Simulation summary

When the (010) surface of BeZnTe2 [Pmc21] (14.3 Å film) is calculated with mTASK, the ionization potential is 5.25 eV. We ran SG4 on an atomically thin sheet of BiSbSeTe2 [Cm] (2 monolayers) (remark: doubtful) and found that its ionization potential is 4.86 eV. We ran GAM on the (100) face of Ga5N2P2As [Imm2] (7.3 Å thick film) and found that its ionization potential is 4.59 eV. We ran HSE06 on the (11-20) face of RbAlPH [P63mc] (9.9 Å thick film) and found that its ionization potential is 3.85 eV. When a (10-10) slab of NaSrBi (thickness: approx. 7 Å, indexing: ordered cell) is calculated with PBEsol+D3(BJ), the ionization potential is 3.16 eV. We ran GGA-PBEsol on the (11-20) face of copper indium sulfide [R3m] (3.9 Å thick film) and found that its ionization potential is 5.43 eV. Measurements on CuInS2 (I-42d) find an ionisation energy of 5.05 eV. When the (110) face of half-Heusler ScNiSb [F-43m] (12.8 Å thick film) is calculated with r²SCAN, the ionization potential is 3.89 eV. When the (11-20) face of RaRhF6 [R-3m] (11.4 Å thick film) is calculated with HSE06, the ionization potential is 8.66 eV. When a neutral selenium-on-tellurium antisite (3-fold site) in a sheet of Te2Se (48-site supercell) is calculated with LDA (remark: doubtful), the ionization potential is 5.93 eV. When the (110) surface of La2AuP2O [C2/m] (4.0 Å film) is calculated with vdW-DF-C09, the ionization potential is 4.11 eV. We ran TASK on the (100) face of GaAl2AsSb2 [I-4m2] (4.2 Å thick film) and found that its ionization potential is 5.21 eV. When the (100) face of Pb3Sn2S3Se2 [I4mm] (8.4 Å thick film) is calculated with optPBE-vdW, the ionization potential is 4.67 eV. When the (110) face of ordered Mg0.5Zn0.5Se [Pna21] (10.7 Å thick film) is calculated with HSE06, the ionization potential is 6.26 eV. We ran HSE06 on the (110) face of InGaAsSb [P2221] (13.0 Å thick film) and found that its ionization potential is 5.01 eV. When the (010) surface of Li2ZrO3 [Cmmm] (14.2 Å film) is calculated with r²SCAN (remark: doubtful: the cell isn't fully relaxed), the ionization potential is 6.20 eV. We ran HSE06 on the (100) face of SrPSe3 [P21/c] (11.5 Å thick film) and found that its ionization potential is 5.91 eV. We ran TASK on the (001) face of Sr2NbN3 [C2/c] (18.7 Å thick film) and found that its ionization potential is 3.74 eV. We ran GGA-PBEsol on an atomically thin sheet of In4TeSe2S (remark: doubtful) and found that its ionization potential is 5.69 eV. We ran LDA on the (001) face of CsTiTe2 [C2/c] (8.8 Å thick film) and found that its ionization potential is 4.16 eV. When the (001) face of K2TlCl3 [Immm] (6.7 Å thick film) is calculated with r²SCAN, the ionization potential is 5.06 eV. We ran HSE06 on the (100) face of Ba2HgAsBi [Cmc21] (9.5 Å thick film) and found that its ionization potential is 3.50 eV. When the (100) surface of Cs2PbBr4 [C2/m] (18.7 Å film) is calculated with HISS+SOC, the ionization potential is 6.14 eV. When the (100) face of Cs2SnCl3Br [I4mm] (11.0 Å thick film) is calculated with PBEsol+D3, the ionization potential is 4.63 eV. We ran r²SCAN on the (010) face of KNaTl2O2 [Cm] (5.3 Å thick film) and found that its ionization potential is 3.46 eV.